palladium, (1 1 0) surface, 8.4 Å film
functional: PBE
avg. NN distance r_NN: 2.720 Å
geometric slab thickness excluding atomic radii: 6.810 Å
shortest interatomic distance d_min: 2.716 Å

rock-salt cesium chloride (space group Fm-3m), (0 0 1) surface, 10.3 Å film
functional: PBE+D3
EA: 0.45 eV

monoclinic Zr2TiPtSi4 (space group Pm), Nb atom occupying a Zr lattice site (Nb(Zr)) (15-fold site), 12.5% Nb
functional: r2SCAN
electronic density of states near the Fermi level (within about 0.4 eV): 0.481 states/eV per atom

orthorhombic SiGe7 (space group Amm2), B atom occupying a Ge lattice site (B(Ge)) (site 2 of 5), 1 in 28
functional: PBE
remark: doubtful
energy of substitution: 0.91 eV